Calculated properties

tetragonal Dy5InGe2 (I4/mcm, tetragonal) by r²SCAN → G-modulus 43 GPa, Young's modulus (Y) 106 GPa
monoclinic Cd2Sn2SbAs3 (C2, monoclinic) by r2SCAN+rVV10 → G-modulus 24 GPa, Young's modulus (Y) 62 GPa
triclinic Ca11Zn(O2)6F12 (P1, triclinic) by r²SCAN → G-modulus 39 GPa, Young's modulus (Y) 102 GPa
orthorhombic Ba4CaPdSi8B4O28 (Fmm2, orthorhombic) by r²SCAN → G-modulus 51 GPa, Young's modulus (Y) 130 GPa
monoclinic Sr3In3Al (C2/m, monoclinic) by r2SCAN+rVV10 → G-modulus 18 GPa, Young's modulus (Y) 46 GPa
Ca4Mn2O7 (Cmce) by r²SCAN → G-modulus 66 GPa, Young's modulus (Y) 166 GPa
Cd31TiO16Te16 (C2) by r²SCAN → G-modulus 15 GPa, Young's modulus (Y) 40 GPa
tetragonal Gd5Ni2Bi (I4/mcm, tetragonal) by r²SCAN → G-modulus 16 GPa, Young's modulus (Y) 44 GPa